ScHf2Sb (space group Cmcm)
functional: DFT (r2SCAN)
unscreened Drude plasma energy: 2.67 eV
lowest of the three principal unscreened plasma energies: 2.08 eV
energy of the lowest-lying plasmon: 16.13 eV
solar energy absorption of an opaque layer: 50 %
visible light transmittance of a 10 nm film: 32 %
hyperbolic spectral bandwidth Δ(ħω): 0.00 eV

LiCu2Sn (space group P63/mmc)
functional: DFT (r2SCAN)
unscreened Drude plasma energy: 6.15 eV
lowest of the three principal unscreened plasma energies: 6.00 eV
energy of the lowest-lying plasmon: 13.86 eV
solar energy absorption of an opaque layer: 44 %
visible light transmittance of a 10 nm film: 42 %
hyperbolic spectral bandwidth Δ(ħω): 0.00 eV

YPt5Si (space group P4/mmm)
functional: DFT (r2SCAN)
unscreened Drude plasma energy: 4.40 eV
lowest of the three principal unscreened plasma energies: 3.41 eV
solar energy absorption of an opaque layer: 44 %
visible light transmittance of a 10 nm film: 15 %
mean imaginary dielectric constant ε₂ due to interband transitions at wavelengths of 800 to 2500 nm: 18

Rh4Pd2In2C (space group P4/mmm)
functional: DFT (r2SCAN)
unscreened Drude plasma energy: 3.51 eV
lowest of the three principal unscreened plasma energies: 3.45 eV
energy of the lowest-lying plasmon: 21.09 eV
plasmonic FOM (−Re ε/Im ε) at 633 nm: 0.45
solar energy absorption of an opaque layer: 38 %
visible light transmittance of a 10 nm film: 22 %

BaPdAgIn (space group R3m)
functional: DFT (r2SCAN)
unscreened Drude plasma energy: 4.92 eV
lowest of the three principal unscreened plasma energies: 2.41 eV
energy of the lowest-lying plasmon: 8.01 eV
plasmonic FOM (−Re ε/Im ε) at 633 nm: 0.67
solar energy absorption of an opaque layer: 38 %
visible light transmittance of a 10 nm film: 53 %

Mn3Ni (space group Fm-3m)
functional: DFT (r2SCAN)
unscreened Drude plasma energy: 5.14 eV
energy of the lowest-lying plasmon: 14.50 eV
solar energy absorption of an opaque layer: 44 %
visible light transmittance of a 10 nm film: 27 %
mean imaginary dielectric constant ε₂ due to interband transitions at wavelengths of 800 to 2500 nm: 25

YNiRhSn (space group F-43m)
functional: DFT (r2SCAN)
unscreened Drude plasma energy: 3.23 eV
lowest of the three principal unscreened plasma energies: 3.00 eV
energy of the lowest-lying plasmon: 14.17 eV
solar energy absorption of an opaque layer: 46 %
visible light transmittance of a 10 nm film: 29 %
mean imaginary dielectric constant ε₂ due to interband transitions at wavelengths of 800 to 2500 nm: 28

Cu5AuZn7 (space group Imm2)
functional: DFT (r2SCAN)
unscreened Drude plasma energy: 6.18 eV
lowest of the three principal unscreened plasma energies: 5.83 eV
energy of the lowest-lying plasmon: 12.42 eV
plasmonic FOM (−Re ε/Im ε) at 633 nm: 0.71
solar energy absorption of an opaque layer: 25 %
visible light transmittance of a 10 nm film: 16 %

Ir2In2Ga (space group Ibam)
functional: DFT (r2SCAN)
unscreened Drude plasma energy: 3.84 eV
lowest of the three principal unscreened plasma energies: 2.92 eV
energy of the lowest-lying plasmon: 14.54 eV
solar energy absorption of an opaque layer: 48 %
visible light transmittance of a 10 nm film: 32 %
hyperbolic spectral bandwidth Δ(ħω): 0.00 eV

Y2Ir3CuGa4 (space group P-4m2)
functional: DFT (r2SCAN)
unscreened Drude plasma energy: 4.29 eV
lowest of the three principal unscreened plasma energies: 2.78 eV
energy of the lowest-lying plasmon: 15.84 eV
plasmonic FOM (−Re ε/Im ε) at 633 nm: 0.41
solar energy absorption of an opaque layer: 38 %
visible light transmittance of a 10 nm film: 31 %

Ba2Pt6AlP (space group R-3m)
functional: DFT (r2SCAN)
unscreened Drude plasma energy: 2.21 eV
lowest of the three principal unscreened plasma energies: 1.09 eV
energy of the lowest-lying plasmon: 11.17 eV
solar energy absorption of an opaque layer: 48 %
visible light transmittance of a 10 nm film: 26 %
hyperbolic spectral bandwidth Δ(ħω): 0.00 eV

Y2Rh5InSi2 (space group P4/mbm)
functional: DFT (r2SCAN)
unscreened Drude plasma energy: 3.43 eV
lowest of the three principal unscreened plasma energies: 1.88 eV
energy of the lowest-lying plasmon: 17.58 eV
plasmonic FOM (−Re ε/Im ε) at 633 nm: 0.02
solar energy absorption of an opaque layer: 45 %
visible light transmittance of a 10 nm film: 29 %

Pr2Ni7P4 (space group Pmn21)
functional: DFT (r2SCAN)
unscreened Drude plasma energy: 1.96 eV
lowest of the three principal unscreened plasma energies: 1.39 eV
energy of the lowest-lying plasmon: 17.30 eV
solar energy absorption of an opaque layer: 46 %
visible light transmittance of a 10 nm film: 32 %
hyperbolic spectral bandwidth Δ(ħω): 0.00 eV

Hf2TiPdN (space group P4/mmm)
functional: DFT (r2SCAN)
unscreened Drude plasma energy: 3.37 eV
energy of the lowest-lying plasmon: 13.45 eV
solar energy absorption of an opaque layer: 49 %
visible light transmittance of a 10 nm film: 25 %
hyperbolic spectral bandwidth Δ(ħω): 0.00 eV
mean imaginary dielectric constant ε₂ due to interband transitions at wavelengths of 800 to 2500 nm: 24

InNb6S8 (space group P-3)
functional: DFT (r2SCAN)
unscreened Drude plasma energy: 2.56 eV
lowest of the three principal unscreened plasma energies: 0.55 eV
energy of the lowest-lying plasmon: 0.97 eV
above-plasmon transparency window width: 0.00 eV
solar energy absorption of an opaque layer: 55 %
visible light transmittance of a 10 nm film: 26 %

PdSe2 (palladium diselenide) (space group Pbcn)
functional: DFT (r2SCAN)
unscreened Drude plasma energy: 2.63 eV
lowest of the three principal unscreened plasma energies: 2.52 eV
energy of the lowest-lying plasmon: 19.31 eV
plasmonic FOM (−Re ε/Im ε) at 633 nm: 0.25
solar energy absorption of an opaque layer: 42 %
visible light transmittance of a 10 nm film: 36 %

Mg5PdPb (space group P4/mmm)
functional: DFT (r2SCAN)
unscreened Drude plasma energy: 5.06 eV
lowest of the three principal unscreened plasma energies: 4.86 eV
energy of the lowest-lying plasmon: 11.53 eV
plasmonic FOM (−Re ε/Im ε) at 633 nm: 0.35
solar energy absorption of an opaque layer: 33 %
visible light transmittance of a 10 nm film: 13 %

CaLa2As2 (space group P4/mbm)
functional: r2SCAN+rVV10
unscreened Drude plasma energy: 1.67 eV
lowest of the three principal unscreened plasma energies: 1.55 eV
energy of the lowest-lying plasmon: 11.94 eV
solar energy absorption of an opaque layer: 62 %
visible light transmittance of a 10 nm film: 44 %
hyperbolic spectral bandwidth Δ(ħω): 0.00 eV

CaRu2B2 (space group I4/mmm)
functional: DFT (r2SCAN)
unscreened Drude plasma energy: 2.67 eV
lowest of the three principal unscreened plasma energies: 1.40 eV
energy of the lowest-lying plasmon: 14.56 eV
solar energy absorption of an opaque layer: 61 %
visible light transmittance of a 10 nm film: 41 %
hyperbolic spectral bandwidth Δ(ħω): 0.00 eV

La3CuAl4 (space group Pmmn)
functional: DFT (r2SCAN)
unscreened Drude plasma energy: 2.30 eV
lowest of the three principal unscreened plasma energies: 1.72 eV
energy of the lowest-lying plasmon: 12.18 eV
plasmonic FOM (−Re ε/Im ε) at 633 nm: 0.09
solar energy absorption of an opaque layer: 41 %
visible light transmittance of a 10 nm film: 21 %

Sn3PSe2 (space group I4/mmm)
functional: r2SCAN+rVV10
unscreened Drude plasma energy: 4.12 eV
lowest of the three principal unscreened plasma energies: 2.35 eV
energy of the lowest-lying plasmon: 15.89 eV
solar energy absorption of an opaque layer: 39 %
visible light transmittance of a 10 nm film: 10 %
hyperbolic spectral bandwidth Δ(ħω): 0.00 eV

V2Ni6Rh (space group C2/m)
functional: DFT (r2SCAN)
unscreened Drude plasma energy: 2.90 eV
lowest of the three principal unscreened plasma energies: 2.68 eV
energy of the lowest-lying plasmon: 11.21 eV
plasmonic FOM (−Re ε/Im ε) at 633 nm: 0.15
solar energy absorption of an opaque layer: 31 %
visible light transmittance of a 10 nm film: 9 %

YInSn (space group P3m1)
functional: DFT (r2SCAN)
unscreened Drude plasma energy: 1.84 eV
energy of the lowest-lying plasmon: 12.91 eV
solar energy absorption of an opaque layer: 46 %
visible light transmittance of a 10 nm film: 21 %
hyperbolic spectral bandwidth Δ(ħω): 0.00 eV
mean imaginary dielectric constant ε₂ due to interband transitions at wavelengths of 800 to 2500 nm: 37

HgSbP (space group P3m1)
functional: r2SCAN+rVV10
unscreened Drude plasma energy: 5.55 eV
lowest of the three principal unscreened plasma energies: 5.26 eV
solar energy absorption of an opaque layer: 37 %
visible light transmittance of a 10 nm film: 11 %
mean imaginary dielectric constant ε₂ due to interband transitions at wavelengths of 800 to 2500 nm: 28

LaYPtAg (space group F-43m)
functional: DFT (r2SCAN)
unscreened Drude plasma energy: 4.65 eV
energy of the lowest-lying plasmon: 11.30 eV
plasmonic FOM (−Re ε/Im ε) at 633 nm: 0.07
solar energy absorption of an opaque layer: 42 %
visible light transmittance of a 10 nm film: 45 %
mean imaginary dielectric constant ε₂ due to interband transitions at wavelengths of 800 to 2500 nm: 30

MgAgAu2Zn (space group P21/m)
functional: DFT (r2SCAN)
unscreened Drude plasma energy: 6.67 eV
lowest of the three principal unscreened plasma energies: 5.86 eV
plasmonic FOM (−Re ε/Im ε) at 633 nm: 1.4
solar energy absorption of an opaque layer: 20 %
visible light transmittance of a 10 nm film: 29 %
hyperbolic spectral bandwidth Δ(ħω): 0.00 eV

VMnFe2 (space group F-43m)
functional: DFT (r2SCAN)
unscreened Drude plasma energy: 4.33 eV
energy of the lowest-lying plasmon: 9.38 eV
solar energy absorption of an opaque layer: 41 %
visible light transmittance of a 10 nm film: 15 %
mean imaginary dielectric constant ε₂ due to interband transitions at wavelengths of 800 to 2500 nm: 37

Y2Cu2In (space group P4/mbm)
functional: DFT (r2SCAN)
unscreened Drude plasma energy: 4.01 eV
lowest of the three principal unscreened plasma energies: 3.35 eV
energy of the lowest-lying plasmon: 13.09 eV
plasmonic FOM (−Re ε/Im ε) at 633 nm: 0.23
solar energy absorption of an opaque layer: 41 %
visible light transmittance of a 10 nm film: 34 %

Y2NiGa3 (space group Cm)
functional: DFT (r2SCAN)
unscreened Drude plasma energy: 3.31 eV
lowest of the three principal unscreened plasma energies: 2.65 eV
energy of the lowest-lying plasmon: 14.09 eV
solar energy absorption of an opaque layer: 45 %
visible light transmittance of a 10 nm film: 26 %
hyperbolic spectral bandwidth Δ(ħω): 0.00 eV

ScHf4Ru5 (space group P4/mmm)
functional: DFT (r2SCAN)
unscreened Drude plasma energy: 4.55 eV
lowest of the three principal unscreened plasma energies: 4.18 eV
energy of the lowest-lying plasmon: 12.64 eV
solar energy absorption of an opaque layer: 48 %
visible light transmittance of a 10 nm film: 24 %
hyperbolic spectral bandwidth Δ(ħω): 0.00 eV

ScRhAgIn (space group F-43m)
functional: DFT (r2SCAN)
unscreened Drude plasma energy: 5.40 eV
energy of the lowest-lying plasmon: 6.28 eV
plasmonic FOM (−Re ε/Im ε) at 633 nm: 0.01
solar energy absorption of an opaque layer: 43 %
visible light transmittance of a 10 nm film: 36 %
mean imaginary dielectric constant ε₂ due to interband transitions at wavelengths of 800 to 2500 nm: 24

Sr2LaMg (space group P4mm)
functional: DFT (r2SCAN)
unscreened Drude plasma energy: 1.78 eV
lowest of the three principal unscreened plasma energies: 0.80 eV
energy of the lowest-lying plasmon: 9.05 eV
plasmonic FOM (−Re ε/Im ε) at 633 nm: 0.64
solar energy absorption of an opaque layer: 40 %
visible light transmittance of a 10 nm film: 41 %